First-principles data

[r²SCAN+rVV10] rock-salt TlBr (space group Fm-3m): stiffness coefficient c11 = 52.8 GPa, stiffness coefficient c12 = 6.7 GPa, stiffness coefficient c44 = 1.8 GPa